Simulation summary

Cr(CO)6 adsorbed on the clean Mo(110) surface, 0.89 intact molecules per nm²; vdW-DF2; shortest bond from adsorbate C to surface Mo 2.19 Å